With HSE06, we obtain for a lanthanum dopant on a zirconium site in baddeleyite (ZrO2) (charge +2, spin 3/2, about C1 symmetry, nucleus: Zr with 7 O at 2.03 to 2.33 Å, 5.72 Å from the atom with the most spin) (remark: a lower, rearranged state exists; the isotropic part is numerically unsure by about 3 MHz; the isotropic part lacks core polarization) an isotropic ⁹¹Zr hyperfine coupling a of -2.81 MHz.
With HSE06, we obtain for interstitial H next to interstitial O in HfZrO4 [Pc] (polar orthorhombic phase, Hf and Zr in alternate (001) planes, charge 0, spin 1/2, about C1 symmetry, nucleus: Zr with 8 O at 2.08 to 2.25 Å, 2.23 Å from the atom with the most spin) (remark: this charge is never the stable one; the isotropic part is numerically unsure by about 3 MHz; the isotropic part lacks core polarization) an isotropic ⁹¹Zr hyperfine coupling a of 13.0 MHz.